When vanadium replacing Al in alpha-alumina (R-3c) (charge 0, spin 1, about C3 symmetry, nucleus: Al with 6 O at 1.85 to 1.97 Å, 2.81 Å from the atom with the most spin, mean of 3 alike) is calculated with r²SCAN on HSE06 geometries, the ²⁷Al nuclear quadrupole coupling constant (NQCC) is 1.61 MHz and the atomic spin population (Voronoi partitioning) is 0.002 electrons.
We ran HSE06 on Os replacing Al in wurtzite aluminum nitride (P6_3mc) (charge -2, spin 3/2, about C3v symmetry, nucleus: Al with 4 N at 1.83 to 1.92 Å, 3.09 Å from the atom with the most spin, mean of 6 alike) and found that its ²⁷Al nuclear quadrupole coupling constant (NQCC) is -6.73 MHz, its ηQ is 0.31, its atomic spin population (Voronoi partitioning) is 0.033 electrons, its spin-up minus spin-down s occupation in the atom's PAW sphere is -0.001 electrons, its spin-up minus spin-down p occupation in the atom's PAW sphere is 0.002 electrons and its d-orbital spin population in the atom's PAW sphere is 0.005 electrons.